Simulation summary

| formula | case | method | remark | intra-adsorbate Al–C bond length [Å] |
|---|---|---|---|---|
| Al(CH3)3 on Al-terminated Al3Ti(110) with a preadsorbed CH3CH(CH3)O density of 3.6 × 10¹⁴ cm⁻² | slab cell with a surface area of 1.4 nm² | rev-vdW-DF2 | an adsorbed state may be short-lived | 1.97 |